Simulation summary

Task: estimate the r2SCAN+rVV10 result for the band of the symmetric Mo-Cl stretch of Cl bonded to Mo (one mode per cell) at the reacting site before the step O-MoCl4* + AlEt3 → O-MoEtCl3* + AlEt2Cl (earlier: MoCl5 binds at O-H and loses Cl as HCl) on α-cristobalite SiO2(101) with 4.9 single silanols per nm² (1.6 nm² cell).
Answer: average bond length for the stretching mode 2.255 angstrom and bond-parallel Cartesian force constant k∥ between the two bonded atoms 13.9 eV/Å²

Task: estimate the r2SCAN+rVV10 result for the band of the symmetric C-H stretch of CH3 bonded to Si (3 modes per cell) at the reacting site after the step O-H* + SiMe3(NMe2) → O-SiMe3* + HNMe2 on amorphous HfO₂ with 6.7 OH/nm² (1.2 nm² supercell) (remark: one small patch, and a learned potential made the glass; the product may have lower forms).
Answer: average bond length for the stretching mode 1.095 angstrom and bond-parallel Cartesian force constant k∥ between the two bonded atoms 29.7 eV/Å²